First-principles data

cubic Pb$_2$TiMnO$_6$ in Fm-3m
functional: DFT-LDA
remark: not the ground state; doubtful
directionally averaged hole effective mass (harmonic mean): 1.337 m_e

Ag6GeCrS8 in Pm
functional: r²SCAN+rVV10
remark: doubtful: the gap is so narrow that the bands may be inverted
directionally averaged hole effective mass (harmonic mean): 0.727 m_e

SrAgSeH in P4/nmm
functional: DFT (PBE)
remark: doubtful
directionally averaged hole effective mass (harmonic mean): 0.673 m_e

trigonal CdZn$_3$S$_2$Se$_2$ in P3m1, -1.2% (0001) biaxial strain
functional: WC
directionally averaged hole effective mass (harmonic mean): 0.314 m_e
strain energy per atom: 2.576 meV per atom
mean in-plane stress σ$_∥$ (positive = tensile): -1.481 GPa

trigonal Zn$_2$SSe in P3m1, +0.5% (0001) biaxial strain
functional: DFT (PBE)
directionally averaged hole effective mass (harmonic mean): 0.320 m_e
strain energy per atom: 0.436 meV per atom
mean in-plane stress σ$_∥$ (positive = tensile): 0.636 GPa

monoclinic Sc$_3$Ga$_2$AlN$_6$ in Cm, +1.6% (100) biaxial strain
functional: DFT (PBEsol)
directionally averaged hole effective mass (harmonic mean): 0.795 m_e

cubic rubidium bromide (RbBr) in Fm-3m, lattice fixed to that of KBr
functional: DFT-LDA
directionally averaged hole effective mass (harmonic mean): 1.162 m_e

LuYSi2O7 in C2/c
functional: DFT (PBEsol)
directionally averaged hole effective mass (harmonic mean): 2.582 m_e